{"compound": "orthorhombic BeCaO2", "space_group": "Cmcm, orthorhombic", "method": "r²SCAN", "atomic volume [Å³ per atom]": 14}
{"compound": "BaSr3Hf2O7S", "space_group": "Cmmm", "system": "(110) surface", "method": "r²SCAN", "surface energy per unit area [J m⁻²]": 1.1}
{"compound": "monoclinic Ga4Hf12Y6N9", "space_group": "C2/m, monoclinic", "system": "(11-1) surface plane", "method": "r²SCAN", "workfunction [eV]": 3.1}
{"compound": "orthorhombic SnScNaO4", "space_group": "Pmc21, orthorhombic", "method": "LDA", "shear modulus of elasticity [GPa]": 70, "Young's modulus [GPa]": 177}
{"compound": "triclinic SnZnHgCuLi3SiS8", "space_group": "P1, triclinic", "system": "(1-10) surface plane", "method": "r²SCAN", "surface energy per unit area [J m⁻²]": 0.3}
{"compound": "orthorhombic Fe2PN3", "space_group": "Cmc21, orthorhombic", "method": "r²SCAN", "bulk modulus B_0 [GPa]": 181}
{"compound": "rhombohedral Fe3Y", "space_group": "R-3m, rhombohedral", "method": "r²SCAN", "atomic volume [Å³ per atom]": 16}
{"compound": "beta-In2S3", "method": "HSE", "mass density [g cm⁻³]": 4.51, "decomposition energy ΔE_d (compound minus competing phases) [meV atom⁻¹]": -40, "expt.": "density = 4.63 g/cm³"}